Computed values

Al₃Ba₂Pd₂ (C2/m) by r²SCAN -> rigidity modulus 24.9 GPa, modulus of elasticity in tension 65.2 GPa, Poisson ratio (ν) 0.31, crystal density 5.52 g/cc, incompressibility K 57.1 GPa, AU 2.0
FeIr₉W₂ (P4/mmm) by r²SCAN -> rigidity modulus 218 GPa, modulus of elasticity in tension 539 GPa, Poisson ratio (ν) 0.24, crystal density 20.8 g/cc, incompressibility K 345 GPa, AU 0.21
AuGa₃Sc₂ (Pmm2) by r²SCAN -> rigidity modulus 57.8 GPa, modulus of elasticity in tension 145 GPa, Poisson ratio (ν) 0.26, crystal density 7.66 g/cc, incompressibility K 95.0 GPa, AU 0.29
La3Si4 (Immm) by r²SCAN -> rigidity modulus 48.9 GPa, modulus of elasticity in tension 121 GPa, Poisson ratio (ν) 0.24, crystal density 5.23 g/cc, incompressibility K 77.6 GPa, AU 0.51